Simulation summary

At the r2SCAN level, tetragonal Ba$_{2}$AuGa$_{7}$ (No. 115) shows an interband ε2 (3 eV) of 16 and an interband ε2 (5 eV) of 6.1.

At the r2SCAN level, tetragonal RaTc$_{2}$P$_{2}$ (No. 139) shows an interband ε2 (0.5 eV) of 17, an interband ε2 (0.75 eV) of 16, an interband ε2 (1 eV) of 20, an interband ε2 (1.25 eV) of 18, an interband ε2 (1.5 eV) of 17 and an interband ε2 (2 eV) of 12.

According to r2SCAN, tetragonal Sr$_{2}$Pd$_{3}$CuGe$_{4}$ (No. 115) has an interband ε2 (3 eV) of 5.0 and an interband ε2 (5 eV) of 7.2.

At the r2SCAN level, tetragonal CaNi$_{4}$SbAs$_{2}$ (No. 123) shows an interband ε2 (3 eV) of 9.0 and an interband ε2 (5 eV) of 6.5.

At the r2SCAN level, monoclinic Y$_{3}$CuGe$_{3}$ (No. 12) shows an interband ε2 (3 eV) of 13 and an interband ε2 (5 eV) of 9.1.

At the r2SCAN level, cubic HfPd$_{3}$ (No. 221) shows an interband ε2 (0.5 eV) of 0.03, an interband ε2 (0.75 eV) of 0.52, an interband ε2 (1 eV) of 6.2, an interband ε2 (1.25 eV) of 11, an interband ε2 (1.5 eV) of 14 and an interband ε2 (2 eV) of 28.

According to r2SCAN, La2Mg4RhAg (Amm2) has an interband ε2 (3 eV) of 9.4 and an interband ε2 (5 eV) of 4.9.

According to r2SCAN, MgRu2Al10 (Cmcm) has an interband ε2 (3 eV) of 23 and an interband ε2 (5 eV) of 11.

According to r2SCAN, tetragonal TiRh$_{6}$Al (No. 123) has an interband ε2 (3 eV) of 24 and an interband ε2 (5 eV) of 6.5.

According to r2SCAN, monoclinic La$_{8}$RhIn$_{2}$ (No. 12) has an interband ε2 (3 eV) of 11 and an interband ε2 (5 eV) of 5.4.

At the r2SCAN level, monoclinic Au$_{3}$Zn$_{7}$ (No. 12) shows an interband ε2 (0.5 eV) of 93, an interband ε2 (0.75 eV) of 40, an interband ε2 (1 eV) of 35, an interband ε2 (1.25 eV) of 32, an interband ε2 (1.5 eV) of 26 and an interband ε2 (2 eV) of 16.

At the r2SCAN level, tetragonal Pd$_{5}$AgAs (No. 123) shows an interband ε2 (3 eV) of 12 and an interband ε2 (5 eV) of 4.6.

At the r2SCAN level, tetragonal LaMg$_{2}$Pd$_{2}$ (No. 139) shows an interband ε2 (3 eV) of 9.5 and an interband ε2 (5 eV) of 5.2.

According to r2SCAN, tetragonal LaSc$_{4}$Ga$_{5}$ (No. 123) has an interband ε2 (0.5 eV) of 40, an interband ε2 (0.75 eV) of 50, an interband ε2 (1 eV) of 40, an interband ε2 (1.25 eV) of 38, an interband ε2 (1.5 eV) of 33 and an interband ε2 (2 eV) of 24.

According to r2SCAN, cubic LiRuGa$_{2}$ (No. 225) has an interband ε2 (3 eV) of 8.7 and an interband ε2 (5 eV) of 4.3.

At the r²SCAN+rVV10 level, InBi (F-43m) shows an interband ε2 (3 eV) of 13 and an interband ε2 (5 eV) of 8.2.